Calculated properties

Calculations on a complex of C replacing Al and a vacancy on the Al sublattice (C_Al–V_Al) in alpha-Al₂O₃ (charge state +2, slightly distorted from C3 to C1 symmetry) with PBEsol at r2SCAN's lattice (remark: the ground state's spin is unsure) yield an average distance between the defect C atom and 3 neighboring O atoms of 1.293 Å.

Calculations on a Cl interstitial defect (Clᵢ) in Ti₂AlC (space group P6₃/mmc, No. 194) (at 1 bar Cl₂, assuming no compound formation) with PBEsol on rescaled r2SCAN geometries (remark: not checked against measurements) yield a log10 of the equilibrium concentration of dissolved Cl in atoms per host atom at 100 °C of -13.5, a log10 of the equilibrium concentration of dissolved Cl in atoms per host atom at 400 °C of -9.8 and a log10 of the equilibrium concentration of dissolved Cl in atoms per host atom at 800 °C of -8.0.

Calculations on IrO(hfac) adsorbed on Ir(100) (hfac: hexafluoroacetylacetonate) with rev-vdW-DF2 yield a shortest adsorbate-surface Ir-Ir bond length of 2.54 Å, a shortest interfacial O–Ir bond, adsorbate O to surface Ir of 1.96 Å, a shortest interfacial C–Ir bond, adsorbate C to surface Ir of 2.13 Å, a longest iridium-oxygen bond length in the adsorbate of 2.12 Å, a longest oxygen-carbon bond length in the adsorbate of 1.40 Å and a maximum C–C bond distance in the adsorbate of 1.54 Å.

Calculations on B replacing Al (B_Al) in luzonite Ga₀.₇₅Al₀.₂₅As (ordered alloy, elemental reference states for all atomic chemical potentials) with rev-vdW-DF2 with HSE06 band edges (remark: not checked against measurements) yield a formation energy for E_F in the middle of the band gap of 1.64 eV and a most stable charge state with the Fermi level at midgap of 0.00 e.

With HSE06 hybrid DFT, we obtain for Mn replacing Hf (Mn_Hf) in ordered Hf₀.₅Zr₀.₅O₂ (space group Pc, No. 7) (polar orthorhombic phase, Hf and Zr in alternate (001) planes, charge -2, spin 5/2, about C1 symmetry, nucleus: O with 2 Zr at 1.97 to 2.07 Å and 1 Mn at 2.21 Å, 2.21 Å from the atom with the most spin, mean of 2 alike) an isotropic ¹⁷O hyperfine constant A_iso of -6.85 MHz, an axial component of the ¹⁷O hyperfine tensor, (A∥ − A_iso)/2 of -1.09 MHz, a spin density integrated over the atom's Voronoi cell of 0.041 electrons, a spin-up minus spin-down s occupation in the atom's PAW sphere of 0.004 electrons and a p contribution to the site's PAW-sphere spin magnetisation of 0.017 electrons.

With optB88-vdW on rev-vdW-DF2 geometries, we obtain for an ordered monolayer of the carboxylic acid C13H23F3O2 (R-COOH → RCOO* + ½ H2, R = 12,12,12-trifluorododecyl) on clean cobalt (0001) surface (3.17 molecules/nm², 1 per cell) (remark: not checked against measurements; uncertain by about 0.2 μB) an adsorption-induced change in the spin magnetic moment of the ferromagnetic slab of -0.1 μB per molecule.

With detailed balance with unit sticking on r2SCAN+rVV10//rev-vdW-DF2, we obtain for CpH/Al-terminated Ni₂Al₃(10-11) (remark: the same calculation in rev-vdW-DF2 missed its lab check on binding energies) a base-10 logarithm of the desorption rate constant in s⁻¹ at 200 °C of -4.2, a base-10 logarithm of the desorption rate constant in s⁻¹ at 300 °C of -0.3 and a base-10 logarithm of the desorption rate constant in s⁻¹ at 400 °C of 2.4.

With DFT (PBEsol), we obtain for Cl diffusion along the coincidence interface of Cu(111) with Al-terminated wurtzite AlN(0001) (13:9 lattice match, 13.9° rotation, strains of -2.2% and -2.2% in AlN) (remark: the same calculation in r2SCAN missed its lab check; an idealized interface) a migration energy of the Cl interstitial or interstitialcy along [-101] of 0.64 eV and a migration energy of the Cl interstitial or interstitialcy along [1-21] of 0.64 eV.

Calculations on hydroxyl-terminated monoclinic-phase ZrO₂(001) carrying 7.5 bridging OH groups per nm², after 7.5 OH groups per nm² were each replaced by one Cl (surface area of 1.07 nm² per cell) with rev-vdW-DF2//r2SCAN+rVV10 yield a vacuum-level shift ΔE_vac from the unmodified surface, with the slab-interior potential as reference of 0.96 eV.

With HSE06 + a hydrogenic model with r2SCAN's band mass, we obtain for Sr replacing Bi (Sr_Bi) in alpha-Bi₂Se₃ (remark: spin-orbit coupling matters here, and is left out; this method missed its lab check) an E(-1/0) - E_VBM of 0.00 eV and an E_CBM - E(-1/0) of 0.84 eV.

Calculations on vanadium replacing Hf in monoclinic HfO₂ (spin-1/2 center with charge +2 and roughly C1 symmetry) with HSE06 hybrid DFT (remark: a lower, rearranged state exists) yield a total spin population on the Hf atoms of -0.03 electrons, a total spin population on the O atoms of 1.05 electrons and a total spin population on the V atoms of -0.02 electrons.

With r2SCAN meta-GGA, we obtain for a complex of C replacing Si and Ge replacing Si (C_Si–Ge_Si) in beta-Si₃N₄ (M_tot = 0 μ_B at q = -2, M_tot = 1 μ_B at q = -3, metastable state at q = -2) (remark: one charge is never the lowest (negative U); such values missed their lab check) a Franck–Condon relaxation energy in charge state -2 after a vertical transition from charge state -3 of 1.42 eV.

With rev-vdW-DF2, we obtain for the reaction Al(CH3)I* → AlI* + CH3* on Al/Cu-terminated θ-CuAl2(101) a breaking Al-C bond distance at the TS of 2.43 Å, an absolute value of the transition-state imaginary frequency, frozen slab of 49 cm-1, a Bader charge on the adsorbate in the transition state (net) of -0.33 e and a ZPE correction to the forward barrier of -0.02 eV.

With r2SCAN+rVV10//rev-vdW-DF2, we obtain for O–O bond breaking (O₂* → 2 O*) on Rh(211) at an acac precoverage of 1.7 per nm² (1.78 nm² cell, acac: acetylacetonate) (remark: the same calculation in rev-vdW-DF2 missed its lab check on clean surfaces' barriers; the slab's lower magnetic state isn't used; the clean surface's value is doubtful; the clean surface's cell may differ in width) a transition-state energy relative to that on the clean surface, both referenced to the gas phase of -0.10 eV.

With HSE06 hybrid DFT, we obtain for a complex of Bi at a substitutional site and Pt at a substitutional site (Bi_Si–Pt_Si) in diamond cubic Si (μ_tot(q = +1) = 0 μB, μ_tot(q = 0) = 1 μB) (remark: the spin is unsure; the carrier changes its orbital on the way; such barriers missed their lab check, and real ones can be far lower) a Marcus electron-capture barrier, q = +1 of 0.22 eV and an activation barrier for capture of a hole at charge 0, Marcus model of 0.12 eV.

Calculations on Pca2₁ Hf₀.₅Zr₀.₅O₂ with Ba on 6.25% and Ta on 12.5% of the cation sites (fully relaxed Hf₁₃Zr₁₃Ta₄Ba₂O₆₄ supercell, one special quasi-random structure) with r2SCAN+rVV10 yield a mean Bader net atomic charge on hafnium of 2.73 e.

With RPBE, we obtain for diffusive transport of silicon along the Σ3[1-10](111) symmetric tilt GB in tungsten (bcc) (remark: the same calculation in r2SCAN missed its lab check) a migration energy of the Si interstitial or interstitialcy along [1-10] of 2.20 eV and a migration energy of the Si interstitial or interstitialcy along [11-2] of 2.20 eV.

Calculations on the conversion of HOCl and Ge(OH)(SiH₃)₃ to HCl and Ge(OH)(SiH₃)₂(OSiH₃) in an aqueous medium (un-ionized molecules at 1 M in pure water, without explicit solvation) with PBE0-D3(BJ)/SMD//B3LYP-D4 (remark: checked against only a few measurements) yield a Gibbs free energy change for the reaction at 25 °C of -334.2 kJ mol⁻¹.

With r2SCAN meta-GGA, we obtain for Kᵢ diffusion in zircon-type ZrSiO₄ (path: the lowest for long-range travel along one line, charge +1) (remark: not checked against measurements) a migration energy E_m at ΔV/V_0 = -1.5% (hydrostatic) of 0.063 eV, a migration energy E_m at ΔV/V_0 = +1.5% (hydrostatic) of 0.034 eV, a migration barrier E_m (ε_biaxial = -2%, (001) plane) of 0.090 eV, a migration barrier E_m (ε_biaxial = +2%, (001) plane) of 0.013 eV, a lowest migration barrier over all orientations with uniaxial stress along [100] giving -1% strain of 0.054 eV and a lowest migration barrier over all orientations with uniaxial stress along [100] giving +1% strain of 0.041 eV.

With r2SCAN with semicore states, we obtain for an O atom (bonded to 1 In and 2 Ga at 1.82 to 2.17 Å) in indium gallium oxide (amorphous, 1 In per 2 Ga) (defect-free, melt-quenched sample 3) (remark: such values missed their lab check; a learned potential made the glass) an electric quadrupole coupling constant C_Q of the O-17 nucleus of 4.35 MHz.

Calculations on Ge-doped AlP (F-43m, 6.25% of P sites substituted, 1.5×10²¹ cm⁻³) (neutral dopants in a periodic supercell, undoped r2SCAN lattice parameters) with r2SCAN meta-GGA (remark: not checked against measurements) yield a mean linear eigenstrain of the cell of 0.340 %, a Δa/a per unit doping concentration of 2.24 Å3 and a theoretical strain-induced band-gap shift (dopant lattice strain only) of 0.018 eV.

With optB88-vdW//rev-vdW-DF2, we obtain for cleavage of iodine from surface-bound MoO₂I₂, with MoO₂I and I both staying adsorbed, on Mo₅Si₃(110) terminated by silicon (remark: this method puts whole depositions too far uphill) an energy of reaction with all species adsorbed separately of -0.74 eV.

With r2SCAN ΔSCF, we obtain for a complex of Be replacing B and a H interstitial defect (Be_B–Hᵢ) in cubic BAs (space group F-43m, No. 216) (charge 0, atom: Be with 1 H at 1.40 Å and 4 As at 2.10 to 2.44 Å, part of the defect) (remark: such values missed their lab check, which had only other elements; one k-point can split like atoms by about 0.3 eV; functionals differ on Be's initial-state shifts) an initial-state term of ΔE_B(Be 1s) (reference: Be on the B site, defect charge -1) of 1.20 eV and a final-state contribution to the Be 1s core-level shift relative to Be on the B site in charge state -1 of 0.06 eV.

Calculations on the band of the scissor of NH2 bonded to Ga and Hf (mixed with the scissor of NH2 bonded to Ga; one mode per cell) at the reacting site after the step N-H* + HfCl4 → N-HfCl3* + HCl on saturated GaN(10-10) with one Ga–NH₂ bond per topmost Ga and one N–H bond per topmost N (in-plane cell area of 1.0 nm²) with DFT (PBEsol) (remark: the product may have lower forms) yield a harmonic frequency of 1474 cm-1.